First-principles data

Within r²SCAN, Li solute in Ta4N5 (space group I4/m) (element-rich limits at μ_i = μ_i(pure element) or where a vacancy formation energy reaches zero, other compounds neglected) (remark: not checked against measurements; this route is in doubt) is found to have a Q_int (equilibrium, Ta-rich, from the most stable site) of 5.32 eV and a Q_int (equilibrium, N-rich, from the most stable site) of 6.18 eV. Within optB86b-vdW on r²SCAN geometries, Ta solute in Mo3Si (space group Pm-3n) (element-rich limits at μ_i = μ_i(pure element) or where a vacancy formation energy reaches zero, other compounds neglected) (remark: not checked against measurements) is found to have a Q_int (equilibrium, Mo-rich, from the most stable site) of 9.04 eV and a Q_int (equilibrium, Si-rich, from the most stable site) of 9.45 eV.